First-principles data

[DFT-r2SCAN] BaSrCaSeO6 (No. 216): rate of change of the band gap with pressure = 66.2 meV/GPa, computed bandgap volume deformation potential αV = -8.41 eV, computed logarithmic volume derivative of the minimum direct bandgap = -8.41 eV, modulus of hydrostatic compression = 127 GPa
[r2SCAN+rVV10 shifted to the HSE06 gap] Ba5SiO4Br6 (No. 15): optical absorption edge at 1 μm⁻¹ (direct transitions only) = 6.03 eV, computed E_onset − Eg = 0.24 eV, optical absorption edge at 10 μm⁻¹ (direct transitions only) = 6.44 eV, absorption coefficient at 589 nm from direct transitions = 0.00 per μm, maximum theoretical PV efficiency for a 0.5-micrometer-thick absorber (direct absorption only) = 0.0 %